Simulation summary

an In vacancy near the interface of Al2O3 on In-terminated InP(001), 9.4 Å into the InP from interface 2, the lower cation-terminated (001) face of InP against Al2O3, at a site bonded to 4 P
functional: HSE
remark: one site in one model; a metastable level; the defect moves or rebonds away from this site; this method missed its lab check; includes rebonding
defect transition level above the valence band of InP for charge -1 → -2, without lattice relaxation after the transition: 2.08 eV
E_relax after vertical transition (-1 → -2): 1.24 eV
defect transition level above the valence band of InP for charge -2 → -1, without lattice relaxation after the transition: 0.39 eV
E_relax after vertical transition (-2 → -1): 0.45 eV
1D configuration coordinate offset ΔQ, charge states -1/-2: 18.2 amu^½ Å

cubic CoSi₂ (Fm-3m), diffusion of interstitial B, B replacing Co at rest, the Co atom kicked out, gas reference B₂H₆ and H₂ at 1 bar each, dilute, no compounds formed
functional: r2SCAN+rVV10 + harmonic transition-state theory on rescaled r2SCAN geometries and vibrations
remark: not checked against measurements; the lowest interstitial has a host atom off its site, which may take a high barrier to reach; in the undisturbed crystal it would dissolve less, bind to vacancies much more strongly and perhaps move faster; reaching this path from the most stable site may cost more; beyond the dilute limit, so only a formal value
common logarithm of the permeability coefficient in atoms per metre per second at 100 °C: -13.1
common logarithm of the permeability coefficient in atoms per metre per second at 400 °C: 5.5
common logarithm of the permeability coefficient in atoms per metre per second at 800 °C: 14.2